First-principles data

substitutional Ti on Al sites at the Σ3 (112)[1-10] STGB in CsCl-structured NiAl, 4.98 solute atoms/nm²; r²SCAN; minimum Ti-Ni internuclear distance 2.44 Å; minimum Ti-Al internuclear distance 2.85 Å; normal expansion relative to the clean grain boundary 0.04 Å